- Ge8SSe7 (space group Cm), +2.4% biaxial strain in the (001) plane, other dimensions held: DFT (LDA) calculated smallest direct gap 0.920 eV
- Ni2MnGe (space group Fm-3m), on the lattice of Ni2MnSn: CHGNet 0.3.0 (machine-learned potential) (remark: without LO-TO splitting) highest zone-center phonon 108 cm⁻¹
- TiGeSi2N4O2 (space group P1), +2% uniaxial strain along [010]: DFT (PBEsol) longest distance from Ti to its first shell of neighbours 1.915 Å, mean transverse strain -0.621 %
- YGaN2 (space group P3m1): DFT (PBE) (remark: doubtful) mean electronic relative permittivity 7.484, long-wavelength refractive index (mean over directions) 2.736
- V3CrSi3 (space group C2/m): DFT (PBE) magnetic moment 0.00 μB per atom
- Hf4MoN5 (space group R-3m): MACE-MPA-0 (machine-learned potential) (remark: without LO-TO splitting) highest zone-center phonon 470 cm⁻¹
- Au2GaAlS4 (space group I-4), at 4.5 GPa: HSE06@PBE calculated band gap 1.40 eV
- Zn2AsI (space group P-6m2), at 1 GPa: DFT (PBE) volume 22.7 Å³ per atom